Compound  Space group  Functional  Remark  ΔE<sub>mix</sub> vs. P4/nmm BaMg<sub>2</sub>Pb<sub>2</sub> and P4/nmm BaMg<sub>2</sub>Sb<sub>2</sub> [meV/atom]
BaMg2PbSb  Pmm2  r²SCAN+rVV10  doubtful: it includes the strain energy of another functional's geometry  -13.91
barium magnesium lead antimonide (Ba<sub>2</sub>Mg<sub>4</sub>PbSb<sub>3</sub>)  P-4m2, No. 115  r²SCAN+rVV10  doubtful: it includes the strain energy of another functional's geometry  11.04